Formula & Case & Method & Remark & Core-level Hf 4f7/2 binding energy (from the vacuum level of the adsorbate-free surface, calibrated to one measured line) [eV] \\
\hline
clean (001) face of HfO$_{2}$ in the monoclinic phase & surface Hf atom (bonded to 4 O, and to 2 O of the adsorbate; 0.8 Å below the adsorbate-free surface's top heavy atom) beside reacted H2O2 (split into HO2 (on Hf) and H (on O)), at a coverage of 0.95/nm² & PBEsol ΔSCF on r2SCAN+rVV10 geometries & its lab check passed, but had no case like this; the surface is metastable, as it has a lower form; its calibration, in a metal, may not carry over; other products may be lower; less sure for a transition metal in a compound & 21.64 \\